DFT results

Within r²SCAN+rVV10, amorphous La50Nb24Zr21Hf5 oxide (remark: a learned potential made the glass) is found to have a specific heat capacity in the harmonic approximation at 500 K of 0.435 J/(g K) and a specific heat capacity in the harmonic approximation at 600 K of 0.447 J/(g K).